First-principles data

Formula, Case, Functional, Remark, Isotropic ²⁷Al hyperfine coupling a [MHz], Axial ²⁷Al hyperfine coupling b (A∥ = a + 2b) [MHz]
wurtzite AlN, "Au_Al center, charge -1, spin 1/2, about C3v symmetry, nucleus: Al with 4 N at 1.84 to 1.91 Å, 3.09 Å from the atom with the most spin, mean of 3 alike", r2SCAN on HSE06 geometries, the isotropic part lacks core polarization, 2.51, 0.86